At the DFT (r2SCAN) level, N at an interstitial site neighboring a missing Al atom in ReAl6 (Cmcm) (vacancy on the 8g Al site, in a hole beside the vacant site) (remark: not checked against measurements) shows a relative formation energy of N (most stable site = 0) under extreme Al-rich conditions, at which a native defect forms at no energy cost of 2.37 eV, a relative formation energy of N (most stable site = 0) under extreme Re-rich conditions, at which a native defect forms at no energy cost of 1.86 eV and a relative formation energy of N (most stable site = 0) at chemical potentials midway between the two limits of 2.08 eV.